We ran r2SCAN meta-GGA on the 12 Zn atoms in In-Zn-O in the amorphous phase (In:Zn at. ratio 5:1) (pristine structure from quench run 7) (remark: not checked against measurements; a learned potential made the glass) and found that its initial-state Zn 1s core-level shift (CLS) from the mean binding energy of all Zn sites, averaged over the 8 with 4 O nearest neighbours is 0.09 eV and its initial-state Zn 1s core-level shift (CLS) from the mean binding energy of all Zn sites, averaged over the 4 with 5 O nearest neighbours is -0.17 eV.